First-principles data

Within DFT-r2SCAN, Ba3SrBi2O9 (P-3m1) is found to have an atomic volume of 17 A^3/atom.
Fr2Rh3Se4 (No. 69) was studied in r²SCAN+rVV10, where its atomic volume equals 28 A^3/atom.